## Si4Ge3C (R3m, no. 160), Sb incorporated on the Si sublattice (SbSi) (site 2 of 2), biaxial ε∥ = +3% on (111), doping level 1/16
DFT-PBEsol results
substitution energy: 0.7 eV

## InGaAlP3 (P3m1, no. 156), Zn incorporated on the Ga sublattice (ZnGa) (site 1 of 2), 1 out of 6
DFT-PBEsol results
substitution energy: 0.9 eV

## B20 CoGe (P213, no. 198), Zn incorporated on the Ge sublattice (ZnGe), 1 out of 16
DFT (LDA) results
remark: doubtful: it includes the strain energy of another functional's geometry
substitution energy: 0.3 eV

## HfTiS2Se2, Cl incorporated on the S sublattice (ClS) in a sheet, 1 out of 12
AM05 results
remark: doubtful: it includes the strain energy of another functional's geometry
substitution energy: -0.6 eV

## stishovite (SiO2), Al incorporated on the Si sublattice (AlSi), 1 out of 8
DFT (LDA) results
substitution energy: 1.1 eV

## rock-salt ScN (Fm-3m), Zr substituting for Sc, 1 in 16
DFT-PBE results
substitution energy: -0.4 eV

## In2Ga2S3Se (P3m1), Br substituting for S (site 3 of 3), 1 in 12
DFT (LDA) results
remark: doubtful: it includes the strain energy of another functional's geometry
substitution energy: 0.6 eV

## cubic SrTiO3 (Pm-3m, no. 221), La incorporated on the Sr sublattice (LaSr), 1 out of 8
BLYP results
remark: doubtful: it includes the strain energy of another functional's geometry
substitution energy: -1.0 eV

## Pt4GeSi3 (Pm), Ga substituting for Si (site 2 of 3), 1 in 12
DFT-PBEsol results
substitution energy: -0.3 eV

## HfZrTi2O8 (P2, no. 3), Ta incorporated on the Ti sublattice (TaTi) (site 2 of 2), 1 out of 4
PET-OMat-S+D3(BJ) (machine-learned potential) results
substitution energy: 0.9 eV

## hexagonal InGaO3 (P63/mmc), Sn substituting for In, 1 in 6
MACE-MPA-0 (machine-learned potential) results
substitution energy: 0.1 eV

## SiGe (P3m1, no. 156), P incorporated on the Si sublattice (PSi), 1 out of 18
rSCAN results
remark: doubtful: it includes the strain energy of another functional's geometry
substitution energy: 0.3 eV